Q: What does r2SCAN give for a F–Be defect pair (F_C–Be_Si) in 4H-SiC (4H polytype, charge +1, on the C site with 4 Si at 1.89 Å and the Si site with 4 C at 1.89 to 1.90 Å, atom: F with 2 Si at 1.91 to 1.92 Å, part of the defect)?
A: The F Bader charge q (ground state) is -0.94 e.

Q: What does r2SCAN on r2SCAN+rVV10 geometries give for an F atom (bonded to 2 Zn of the surface) of reacted NF3 (split into NO (with O from the slab, on O) and 3 × F (on Zn)) on hydroxylated wurtzite ZnO(0001) (5.6 bridging OH/nm²) (adsorption density 0.92 nm⁻²) (remark: the slab has an unscreened polarization field; other products may be lower)?
A: The ground-state q_Bader(F) is -0.79 e, the net Bader charge of the core-ionized fluorine atom, core-hole charge included is -0.05 e and the Bader electrons gained by the adsorbate upon core-hole creation (overestimates the charge transfer) is 0.22.